First-principles data

* Ca3CoMnO6 (R-3c), neutral Co-on-Mn antisite, 44-atom cell, from the pure elements: r2SCAN+rVV10 (remark: doubtful: it includes the strain energy of another functional's geometry) formation energy 3.62 eV
* La2Cu3PtGe4 (P-4m2), neutral Ge-on-Cu antisite (4-fold site), 30-atom cell, from the pure elements: r²SCAN formation energy 0.38 eV
* monoclinic Sc4InAlN6 (P2/m, #10), neutral O_i, 24-atom cell, from the pure elements: SevenNet-l3i5 (machine-learned potential) formation energy 0.47 eV
* Ti2NbGe2 (P4/mbm), neutral Nb vacancy, 40-atom cell, from the pure elements: r2SCAN+SOC formation energy 3.01 eV
* rhombohedral La8PtAs3Te4 (R-3m, #166), neutral V_As, 32-atom cell, from the pure elements: PBEsol formation energy 3.92 eV
* orthorhombic TiTaRu2 (Cmmm, #65), neutral V_Ru (8-fold site), 24-atom cell, from the pure elements: PBEsol formation energy 1.99 eV
* orthorhombic RuAgCuO4 (Imma, #74), neutral Ag_Ru, 28-atom cell, from the pure elements: PET-OMat-S (machine-learned potential) formation energy 2.34 eV
* rhombohedral Y8GaGe3Te4 (R-3m, #166), neutral Ga_Ge, 32-atom cell, from the pure elements: PBEsol formation energy 1.15 eV
* trigonal HfZrTi4N6 (P3m1, #156), neutral N_i, 48-atom cell, from the pure elements: PET-OMAD-S (machine-learned potential) formation energy 4.02 eV
* tetragonal YNi4As2 (P4_2/mnm, #136), neutral V_Y, 28-atom cell, from the pure elements: r2SCAN+rVV10 (remark: doubtful: it includes the strain energy of another functional's geometry) formation energy 3.91 eV
* RhPt2Ga2 (P-3m1), neutral Rh-on-Ga antisite, 45-atom cell, from the pure elements: PBEsol formation energy 3.07 eV
* tetragonal SrMg4Ge3 (P4/mmm, #123), neutral V_Ge (8-fold site), 32-atom cell, from the pure elements: OFR2 (remark: doubtful: it includes the strain energy of another functional's geometry) formation energy 2.28 eV
* orthorhombic Ba2CuGe3 (Fmmm, #69), neutral Cu_Ge (site 1 of 2), 24-atom cell, from the pure elements: r²SCAN formation energy 1.58 eV
* orthorhombic BaNi2Cu3 (Cmcm, #63), neutral V_Ba, 24-atom cell, from the pure elements: HSE06 (remark: doubtful: it includes the strain energy of another functional's geometry) formation energy 2.28 eV
* monoclinic ordered Sn0.3Ge0.3Si0.4 (Cm, #8), neutral V_Ge (next to 1 Ge and 3 Si), 30-atom cell, from the pure elements: LDA (remark: doubtful: it includes the strain energy of another functional's geometry) formation energy 1.95 eV
* monoclinic SrPt3P (C2/m, #12), neutral V_Sr, 30-atom cell, from the pure elements: r²SCAN formation energy 3.94 eV
* orthorhombic In2Ga2PAs3 (Fmm2, #42), neutral V_Ga, 32-atom cell, from the pure elements: HSE06 (remark: doubtful: it includes the strain energy of another functional's geometry) formation energy 4.39 eV
* triclinic NaAuPbSe2 (P-1, #2), neutral Au_i, 30-atom cell, from the pure elements: BLYP (remark: doubtful: it includes the strain energy of another functional's geometry) formation energy 2.13 eV
* monoclinic Ti2Ta2Ge3Si5 (C2, #5), neutral V_Si (next to 1 Ge, 4 Si, 3 Ta and 2 Ti), 24-atom cell, from the pure elements: HSE06 (remark: doubtful: it includes the strain energy of another functional's geometry) formation energy 2.18 eV
* AlB2-type ScZn2, neutral Zn_Sc, 36-atom cell, Sc-rich: MACE-MPA-0 (machine-learned potential) formation energy 1.77 eV
* rhombohedral YSc2Pd4In (R-3m, #166), neutral Y_In, 32-atom cell, from the pure elements: LDA (remark: doubtful: it includes the strain energy of another functional's geometry) formation energy -0.16 eV
* cubic HoPt2 (Fd-3m, #227), neutral V_Pt, 24-atom cell, Ho-rich: SevenNet-l3i5 (machine-learned potential) formation energy 0.17 eV
* Mg12PtIn3 (P4/mmm), neutral Pt interstitial, 32-atom cell, from the pure elements: PBEsol formation energy -0.52 eV
* monoclinic Hf3Nb4C2N5 (Cm, #8), neutral V_Hf (site 2 of 3), 42-atom cell, from the pure elements: r2SCAN+SOC (remark: doubtful: it includes the strain energy of another functional's geometry) formation energy 3.05 eV
* cubic Sr3LaFe4O12 (Im-3m, #229), neutral C_i, 40-atom cell, from the pure elements: mBEEF (remark: doubtful: it includes the strain energy of another functional's geometry) formation energy 1.77 eV
* rhombohedral Sb4Te2S (R-3m, #166), neutral Sb_Te, 28-atom cell, from the pure elements: r2SCAN+D3(BJ) formation energy 0.37 eV
* tetragonal CaInN (P4/nmm, #129), neutral V_Ca, 24-atom cell, from the pure elements: HSE06 (remark: doubtful: it includes the strain energy of another functional's geometry) formation energy 5.40 eV
* MgSc2In (Pmmm), neutral Sc vacancy, 32-atom cell, from the pure elements: TM (remark: doubtful: it includes the strain energy of another functional's geometry) formation energy 2.02 eV
* monoclinic Zr5S8 (C2/m, #12), neutral V_Zr (site 3 of 3), 26-atom cell, Zr-rich: r²SCAN formation energy 3.32 eV
* trigonal ordered Cd0.125Zn0.875O (P3m1, #156), neutral V_Zn (site 6 of 7), 64-atom cell, from the pure elements: PBEsol+D3 (remark: doubtful: it includes the strain energy of another functional's geometry) formation energy 6.10 eV
* rhombohedral Y2Ir3Rh (R-3m, #166), neutral V_Ir, 24-atom cell, from the pure elements: PBEsol formation energy 2.47 eV
* monoclinic ordered Hf0.6Zr0.4N (Cm, #8), neutral V_Zr (site 1 of 2), 30-atom cell, from the pure elements: optB86b-vdW (remark: doubtful: it includes the strain energy of another functional's geometry) formation energy 3.42 eV